DFT results

crystal	space group	case	theory	remark	result
CaAlSiN3 (CASN)	P2_1, no. 4	at 600 K	r²SCAN	-	lattice thermal conductivity along the a axis 9.1 W/m·K; b-axis lattice thermal conductivity 11 W/m·K; lattice thermal conductivity along the c axis 9.8 W/m·K
Cd2As3I	C2/c	-	r2SCAN+rVV10	-	average phonon frequency of the Cd atoms 90 cm⁻¹; average phonon frequency of the As atoms 178 cm⁻¹; average phonon frequency of the I atoms 70 cm⁻¹
Sr2ZrTiO6	I4/m, no. 87	-	HSE06	-	optical dielectric constant 4.48; refractive index n 2.12; optical anisotropy Δn 0.014; R (below E_g) 0.128; α_el 16.5 Å³ per formula unit
HfZr2Pd4As4	Pm	holes	HSE06+SOC	-	thermopower S with 1e+18 carriers/cm³ at 300 K -4 μV K⁻¹; thermopower S with 1e+19 carriers/cm³ at 300 K -4 μV K⁻¹; thermopower S with 1e+20 carriers/cm³ at 300 K -1 μV K⁻¹; thermopower S with 1e+21 carriers/cm³ at 300 K 23 μV K⁻¹
stillwellite-type barium borophosphate	-	-	r²SCAN	signs depend on the cell's orientation	r11 0.31 pm/V; r41 0.28 pm/V
Na2BaSi2O6	P21	at 300 K	r²SCAN	-	median free path ℓ of the phonons that carry heat 6.4 nm; median group velocity of heat-carrying phonons 2.4 km s⁻¹; median phonon scattering time for heat-carrying modes 2.8 ps
Cu2C3S3	P-1, no. 2	at 300 K	r²SCAN	-	median free path ℓ of the phonons that carry heat 3.7 nm; median group velocity of heat-carrying phonons 2.4 km s⁻¹; median phonon scattering time for heat-carrying modes 1.7 ps
beta-Li3PO4	Pmn21	-	r²SCAN	-	wavenumber of the highest-lying longitudinal polar phonon 1138 cm⁻¹
3R-WS2	R3m	holes	r2SCAN+SOC	The undoped crystal's own electrons and holes change the coefficient by 10 μV/K or more up to 10¹⁸ per cm³ at 900 K, and the second set's often at heavier doping and lower temperature too. Those values hang on the gap, and on giving electrons and holes the same relaxation time. r2SCAN usually makes a gap too narrow. HSE06 gives these bands a gap of 1.45 eV	thermopower S with 1e+18 carriers/cm³ at 600 K 531 μV K⁻¹; thermopower S with 1e+19 carriers/cm³ at 600 K 334 μV K⁻¹; thermopower S with 1e+20 carriers/cm³ at 600 K 153 μV K⁻¹; thermopower S with 1e+21 carriers/cm³ at 600 K 60 μV K⁻¹
SrZnSb	C2/m, no. 12	at 300 K	r2SCAN+rVV10	-	lattice contribution to the thermal conductivity along a within one grain of size 100 nm 2.2 W/m·K; b-axis κ_ph within one 100 nm crystallite 1.7 W/m·K; lattice thermal conductivity along the c axis within a single 100 nm grain 1.1 W/m·K
orthorhombic bismuth titanate	Aea2, no. 41	conduction electrons	r2SCAN+SOC	-	thermopower S with 1e+18 carriers/cm³ at 900 K -672 μV K⁻¹; thermopower S with 1e+19 carriers/cm³ at 900 K -474 μV K⁻¹; thermopower S with 1e+20 carriers/cm³ at 900 K -281 μV K⁻¹; thermopower S with 1e+21 carriers/cm³ at 900 K -120 μV K⁻¹
CdZn3S4	P-43m	-	r²SCAN	-	mean longitudinal optical phonon energy 40 meV